α-Si3N4 in P31c was studied in r2SCAN meta-GGA, where its B0 equals 240 GPa. When it is measured, the bulk modulus is 248 GPa (α, polycrystal). Ti5Si3 on CdSe(000-1) was studied in r2SCAN meta-GGA, where its interfacial energy per unit area (γ_int) equals -0.113 J m-2. ZnSe(100) [F-43m] with a Pt(100) [Fm-3m] overlayer, lattice match 2 was studied in r²SCAN+rVV10, where its shortest interatomic distance across the interface equals 2.42 angstrom and its interfacial dipole equals -0.397 eV. Within r²SCAN+rVV10 with HSE06 band edges, P63mc AlN(10-10) on C2/c BiVO4(11-1), fit 4 is found to have a valence band step from BiVO4 to AlN of 0.357 eV and a conduction band step from BiVO4 to AlN of 2.86 eV. Within r2SCAN meta-GGA, K2BaCaNb2O8 in P-3m1, no. 164 is found to have an atomic volume of 17 Å3/atom. Within r²SCAN+rVV10, MgSb2O6(100) [P4_2/mnm] with a PtCoO2(11-20) [R-3m] overlayer (remark: this method failed a lab check: work of separation) is found to have an interfacial work of separation of 1.37 J m-2. Within r²SCAN+rVV10, K2Se(111) [Fm-3m] with a Fe4N(111) [Pm-3m] overlayer (remark: this method failed a lab check: work of separation) is found to have an interfacial work of separation of 0.773 J m-2. CaS(100) [Fm-3m] with a ScPd3(100) [Pm-3m] overlayer was studied in r²SCAN+rVV10 (remark: this method failed a lab check: work of separation), where its interfacial work of separation equals 1.46 J m-2. the BaO(100) [Fm-3m]/Sm2O2Te(101) [I4/mmm] interface, lattice match 2 was studied in r²SCAN+rVV10 with HSE06 band edges (remark: 4f levels left out), where its valence band step from Sm2O2Te to BaO equals -1.52 eV and its conduction band step from Sm2O2Te to BaO equals -0.318 eV. Within a dielectric-dependent hybrid + spin-orbit coupling, β-(InxGa1−x)2O3 (x = 0.125)/β-Al1.25In0.5Ga0.25O3 on a (−201) β-Al0.25In0.25Ga1.5O3 substrate (remark: this method failed a lab check: barrier for holes) is found to have a valence band step from β-Al1.25In0.5Ga0.25O3 to β-In0.25Ga1.75O3 of 0.0963 eV. Within r2SCAN meta-GGA, a-HfO2 with a Sc3Ir metal gate (remark: a learned potential made the glass; this method failed a lab check: effective work function on HfO₂) is found to have an effective work function (EWF) of 3.38 eV. Ti5Si4 in Pnma, no. 62 was studied in r2SCAN meta-GGA, where its B0 equals 150 GPa. Zr3N4(100) [Pnma] with a Nb4AlC3(0001) [P6_3/mmc] overlayer was studied in r²SCAN+rVV10, where its shortest interatomic distance across the interface equals 2.17 angstrom and its interfacial dipole equals 0.995 eV. ZrO2(110) [P2_1/c] with a SnO2(101) [P4_2/mnm] overlayer was studied in r²SCAN+rVV10, where its interfacial work of separation equals 1.62 J m-2, its shortest interatomic distance across the interface equals 2.01 angstrom and its interfacial dipole equals 1.67 eV. Within r²SCAN+rVV10, P-3m1 La2O3(0001) on R-3m YOF(0001), fit 3 is found to have an interfacial work of separation of 0.593 J m-2, a shortest interatomic distance across the interface of 2.34 angstrom and an interfacial dipole of 0.362 eV. P-3m1 SrMg2As2(10-11) on P63mc CdS(10-10) was studied in r²SCAN+rVV10 with HSE06 band edges, where its valence band step from CdS to SrMg2As2 equals 1.00 eV and its conduction band step from CdS to SrMg2As2 equals 0.671 eV. the CaSO4(001) [Cmcm]/In2Se3(10-10) [P6_1] interface, lattice match 2 was studied in r²SCAN+rVV10 with HSE06 band edges, where its valence band step from In2Se3 to CaSO4 equals -2.74 eV and its conduction band step from In2Se3 to CaSO4 equals 3.61 eV. NbN(10-10) [P-6m2] on top of CaSe(100) [Fm-3m], lattice match 2 was studied in r²SCAN+rVV10 with HSE06 band edges (remark: this method failed a lab check: a barrier's change between two metals on one substrate), where its electron Schottky barrier equals 2.57 eV and its hole Schottky barrier equals 0.276 eV. Within r²SCAN+rVV10, LaCd(110) [Pm-3m] with a ZrN(100) [Fm-3m] overlayer is found to have an interfacial work of separation of 1.83 J m-2, a shortest interatomic distance across the interface of 2.50 angstrom and a junction contact potential of -1.06 eV. Within r²SCAN+rVV10, Sc2O3(100) [Ia-3] with a BaTe(100) [Fm-3m] overlayer is found to have an interfacial work of separation of 0.945 J m-2, a shortest interatomic distance across the interface of 2.42 angstrom and an interfacial dipole of 0.712 eV. Within HSE06 + spin-orbit coupling, In0.625Ga0.375As/AlAs0.125Sb0.875 on InAs(110) is found to have a conduction band step from In0.625Ga0.375As to AlAs0.125Sb0.875 of 1.43 eV, a valence band step from AlAs0.125Sb0.875 to In0.625Ga0.375As of -0.0657 eV, a calculated band gap Eg of In0.625Ga0.375As of 0.121 eV and a calculated band gap Eg of AlAs0.125Sb0.875 of 1.49 eV. P42/m PdS(101) on F-43m BeSe(110) was studied in r²SCAN+rVV10, where its interfacial work of separation equals 1.03 J m-2, its shortest interatomic distance across the interface equals 2.10 angstrom and its interfacial dipole equals 0.335 eV. Within r2SCAN meta-GGA, Ag in Al at 600 K is found to have a grain-boundary segregation free energy ΔG_seg of -0.218 eV, a lowest site segregation energy ΔE_seg of -0.273 eV and a misfit volume ΔV of 1.89 Å^3. Within r²SCAN+rVV10 with HSE06 band edges, the SrSnO3(010) [Pnma]/BaTiO3(100) [Amm2] interface is found to have a valence band step from BaTiO3 to SrSnO3 of -0.413 eV and a conduction band step from BaTiO3 to SrSnO3 of -0.354 eV.